Simulation summary

Formula  Case  Functional  Remark  Result
Mo3P on InP(110)  -  r2SCAN with HSE06 band edges  this method failed its lab check  electron barrier 0.33 eV; hole barrier 1.01 eV
cubic CoSi₂(111)/stannite Cu₂CdSnTe₄(001) stack  -  r2SCAN+rVV10  -  shortest distance across 2.40 Å; interface dipole 0.40 eV
RhO2 on BAs(110)  -  r2SCAN with HSE06 band edges  this method failed its lab check  electron barrier 1.35 eV; hole barrier 0.41 eV
trigonal CaMg₂As₂(0001)/pyrochlore La₂Zr₂O₇(110) junction  -  r2SCAN+rVV10 with HSE06 band edges  -  valence offset (film less substrate) 3.59 eV; conduction offset (film less substrate) -0.12 eV
Ti₃Cu₄/CdS(10-10) Schottky contact  -  r2SCAN with HSE06 band edges  this method failed its lab check  electron barrier 0.08 eV; hole barrier 2.09 eV
bcc Ta(110)/tetragonal ZnGeAs₂(110) stack  -  r2SCAN+rVV10  this method failed a lab check: work of separation  work of separation 2.96 J/m²
hexagonal Tm(10-11)/anti-Ruddlesden–Popper Ca₄Bi₂O(001) stack  -  r2SCAN+rVV10  -  shortest distance across 3.39 Å; interface dipole 0.78 eV
CuAu(101) on VSi2(11−21) (C40 structure)  -  r2SCAN+rVV10  -  work of separation 2.57 J/m²; work of adhesion (at most twice the metal's surface energy) 2.57 J/m²; spacing 1.90 Å
Cd₃Pb/Al₂O₃  -  r2SCAN  a learned potential made the glass; this method failed a lab check: effective work function on HfO₂  effective work function 3.937 eV
Co(0001) on a CaTiO₃(001) substrate  -  r2SCAN+rVV10  -  spacing 1.47 Å
P63/mmc Ti3Al(0001) on P312 SrGeTeO6(0001)  -  r2SCAN+rVV10 with HSE06 band edges  this method failed a lab check: a barrier's change between two metals on one substrate  electron barrier 2.58 eV; hole barrier 2.67 eV
TaN/CdZnTe₂(110) Schottky contact  -  r2SCAN with HSE06 band edges  this method failed a lab check: a barrier's change between two contacts on one III–V crystal; this method failed a lab check: a barrier's change between two nitrides or other such compounds on Si or Ge  electron barrier 0.64 eV; hole barrier 0.83 eV
Zr/Al₂O₃  -  r2SCAN with HSE06 band edges  a learned potential made the glass; doubtful  hole barrier 4.708 eV
Hf₀.₉Sc₀.₁O₁.₉₅ on top of AlGaAs₂  -  r2SCAN with hybrid band edges  a learned potential made the glass; this method failed its lab check  electron barrier 1.305 eV; hole barrier 3.021 eV
YC₂/c-BN(001) Schottky contact  -  r2SCAN  -  interface energy 2.55 J/m²
δ-NbN(100) contact to rhombohedral B₆As(10-11)  -  r2SCAN+rVV10 with HSE06 band edges  this method failed a lab check: a barrier's change between two metals on one substrate  electron barrier 1.59 eV; hole barrier 1.80 eV
NiSb₂/Si(111) Schottky contact  -  r2SCAN  -  interface energy 0.40 J/m²
Ti₅Si₃(10-11)/Si(001), H interstitial at the interface  areal density 1.69 × 10¹⁴ cm⁻²  r2SCAN  an idealized interface; this method failed its lab check  electron barrier 0.10 eV; hole barrier 0.68 eV
P4/nmm LaCuOSe(100) on I4/mmm OsAl2(110)  -  r2SCAN+rVV10  -  work of separation 1.39 J/m²; shortest distance across 1.86 Å; interface dipole -1.35 eV
orthorhombic NiGe(101)/hexagonal CdSe(11-20) stack  -  r2SCAN+rVV10  -  shortest distance across 2.36 Å; interface dipole -0.18 eV
I-42d ZnSiAs2(101) on I-42d ZnGeAs2(101), fit 2  -  r2SCAN+rVV10 with HSE06 band edges  not checked against measurements  valence offset (film less substrate) -0.26 eV; conduction offset (film less substrate) 0.41 eV
Rh(001) on a polar orthorhombic hafnia-type ZrO₂(210) substrate  -  r2SCAN+rVV10 with HSE06 band edges  -  electron barrier 2.29 eV
Nb₃Au₂/In₂AsP(110) Schottky contact  -  r2SCAN  -  interface energy 0.31 J/m²
zinc-blende BeTe(110)/cubic Ba₂MgWO₆(110) junction  -  r2SCAN+rVV10 with HSE06 band edges  -  valence offset (film less substrate) 3.38 eV; conduction offset (film less substrate) 1.47 eV
P-3m1 HfS2(0001) on Pmn21 Cu2ZnSiS4(010)  -  r2SCAN+rVV10  -  work of separation 0.34 J/m²; shortest distance across 2.40 Å; interface dipole 0.15 eV
ZrN/Si(111) Schottky contact  -  r2SCAN  -  interface energy 1.48 J/m²
RhSn2 on β-Ga2O3(100)  -  r2SCAN with HSE06 band edges  this method failed its lab check  electron barrier 0.72 eV; hole barrier 3.46 eV
Pmc21 AlInN2(110) [wurtzite (10-10)] on P42/mnm MgF2(101)  -  r2SCAN+rVV10  -  work of separation 0.77 J/m²; shortest distance across 1.83 Å; interface dipole -0.19 eV
orthorhombic IrGe(101) contact to hexagonal BeO(10-10)  -  r2SCAN+rVV10 with HSE06 band edges  this method failed a lab check: a barrier's change between two metals on one substrate  electron barrier 5.17 eV; hole barrier 4.43 eV
Sb(0001) on an YOF(0001) substrate  -  r2SCAN+rVV10 with HSE06 band edges  -  electron barrier 3.34 eV
N in place of Si at the interface of NiSi2(111) on Si(111), type A  1.95×10¹⁴ per cm²  r2SCAN  another sort of site lies lower; an idealized interface; this method failed its lab check  energy relative to the main interface site (as an interstitial, in the interface) -0.34 eV; energy relative to the main interface site (as an interstitial, in the interior of NiSi2) 0.61 eV; energy relative to the main interface site (in place of Ni, in the interior of NiSi2) 0.69 eV; energy relative to the main interface site (in place of Si, in the interior of NiSi2) 1.29 eV
tetragonal LaOF(001)/tetragonal HgCdTe₂(001) [zincblende (100)] junction  -  r2SCAN+rVV10 with HSE06 band edges  -  valence offset (film less substrate) -1.95 eV; conduction offset (film less substrate) 4.01 eV